formula	space group	system	expt.	theory	calculated band gap [eV]
Na2CAs2	I4/mmm	-	-	HSE06	1.38
ordered Hf0.5Zr1.5PbAs	P-3m1, No. 164	ordered, space group P-3m1, 0% unlike pairs	-	HSE06	0.00
V6NiP	Pm-3	-	-	HSE06	0.00
AlLaCaS4	P21/m, No. 11	-	-	HSE06	2.54
ordered Hg0.375Cd0.625S0.875Se0.125	P3m1, No. 156	constrained to the Hg3Zn5S7Se lattice	-	PBE0@PBE	1.85
MgPbSn2Se4	P2/m	+5.4% shear strain between [100] and [010]	-	HSE06	0.00
Ga4BP5	R3m, No. 160	under 6 GPa	-	AK13	1.10
C2HgN2Se2	P21/c, No. 14	-1% uniaxial strain parallel to [010]	-	HSEsol	3.20
cuprite dicopper oxide	-	shear strain of +4.5% between the [110] and [001] directions	unstrained Cu2O (cuprite, Pn-3m): band gap 2.2 eV	BLYP	0.61
CFN	I4mm, No. 107	under 4 GPa	-	optB86b-vdW	5.66
Al5Ni4Pt	P4/m, No. 83	(001) biaxial strain, ε = -1%	-	PBEsol	0.00
CuPt4Ir3	P4/mmm, No. 123	-	-	HSE06	0.00